gaseous TiF4(py), name: tetrafluoro(pyridine)titanium
functional: ωB97X-D3(BJ)
largest F-Ti-N angle: 179 degrees

gaseous TiF3(NH2)⁻, doublet, anion of: amidotrifluorotitanium
functional: ωB97X-D3(BJ)
largest F-Ti-N angle: 109 degrees

gaseous TiF3(NH3), name: amminetrifluorotitanium
functional: ωB97X-D3(BJ)
largest F-Ti-N angle: 100 degrees